Calculated properties

Within PBEsol with a finer k-mesh on r²SCAN+rVV10 geometries, a shorted capacitor of polar (Pca21) Hf0.5Zr0.5O2 (111) between W-ended WN(0001) electrodes (6 cation planes thick, ordered alloy, NiAs-type WN strained to fit the film, abrupt single-domain model, polarization counted from cubic fluorite) (remark: the same calculation in HSE06 missed its lab check) is found to have an electron barrier height for polarization directed away from the interface of 1.15 eV, an EC − EF at the interface that the polarisation points towards of 1.71 eV, a Schottky barrier for holes ΦBp (P away from the contact) of 2.85 eV and a depth of the valence-band maximum below the electrode Fermi level (P toward the interface) of 2.29 eV.

Within LC-ωPBE-D3(BJ)/SMD//B3LYP-D4, Si–Ge bond oxidation by peracetic acid in water (SiH2(GeH3)–GeH3 cluster model of SiGe) (microsolvated by 3 additional waters, 1 mol/L etchant, concerted oxidation) (remark: this method missed its lab check; the change with temperature is unreliable; ωB97M-V's barriers for Ge and SiGe are far above those from measured etch rates) is found to have a log10 k (Eyring, per bond, k in s⁻¹, 80 °C, 1 M etchant) of -8.8.

a (001) MgO/BeO superlattice in the rock-salt structure (5 + 1 cation layers per period, relaxed at zero stress, P21) was studied in r²SCAN+rVV10 (remark: not checked against measurements; functionals give different space groups), where its relative contribution of O orbitals to the VB edge equals 0.97, its O contribution to the conduction band minimum equals 0.49, its Mg contribution to the conduction band minimum equals 0.37 and its Be contribution to the conduction band minimum equals 0.14.

Within r²SCAN with HSE06 band edges, Sc-site Ti in monoclinic ordered Sc0.125Al0.875N (space group Cm) (ordered alloy) (remark: this method missed its lab check on levels) is found to have an E_ZPL (hole capture, initial charge 0) of 4.14 eV, a relaxation energy for hole capture in charge state 0 of 0.69 eV, a mean energy of the phonons coupled to hole capture by a centre of charge 0 of 85 meV, a lower limit on the Huang–Rhys factor for hole capture by a center of charge 0 of 8.1, a classical activation barrier to radiationless hole capture at a centre of charge 0 of 4.30 eV and a free-to-bound emission linewidth at room temperature (hole capture in charge state 0) of 0.59 eV.

Within harmonic transition-state theory on r²SCAN+rVV10//rev-vdW-DF2, the reaction AlCpI* → AlI* + (Cp)* on Al-terminated Al3Ti(110) (remark: the same calculation in rev-vdW-DF2 missed its lab check on barriers) is found to have a 200 °C forward rate constant, log10(k/s⁻¹) of 6.6, a 300 °C forward rate constant, log10(k/s⁻¹) of 7.7, a 400 °C forward rate constant, log10(k/s⁻¹) of 8.5 and a log10 of the backward rate constant in site⁻¹ s⁻¹ at 300 °C and unit coverages of 10.7.

Within DFT-PBEsol, Cl at the Rh/TaN coincidence phase boundary, (111) plane of Rh against the N-terminated (0001) plane of WC-type TaN (one solute per 1.00 nm² of interface, lattice-matched at 16:13 surface cells with a 13.9° twist, mismatch strain of 1.5% and 1.5% taken up by TaN) (remark: the same calculation in r2SCAN missed its lab check; an idealized interface, with no sites tried inside the TaN; the fracture surfaces are metastable) is found to have a Rice-Wang change in work of separation per solute atom, solute on the Rh fracture surface (negative if embrittling) of -3.34 eV.

Within DFT-r2SCAN, the H-vacancy pair (H_i–V_In) in zinc-blende indium(III) phosphide (charge -2, C3v symmetry, local vibrational mode: the highest of 3, mainly a stretch of P-H) is found to have a fraction of the mode's kinetic energy localized on the defect's H atom of 0.97, a kinetic energy distribution (KED) fraction for one phosphorus atom 1.42 Å from the defect's hydrogen of 0.03 and a displacement angle θ relative to ⟨111⟩ (defect H) of 0 °.

An O atom (bonded to 3 In and 1 Zn; 2.64 Å from the defect) at an O vacancy (charge 0; the missing O was bonded to 1 In, 1 Ga and 1 Zn; nearest metals Ga at 1.5 Å, Zn at 1.7 Å, In at 2.1 Å, Ga at 2.8 Å and Ga at 3.3 Å) in low-density a-InGaZnO4 model with ρ = 5.53 g·cm⁻³ was studied in HSE06 on r²SCAN geometries (remark: such values missed their lab check; a learned potential made the glass), where its ¹⁷O NMR quadrupolar coupling parameter C_Q equals 3.82 MHz.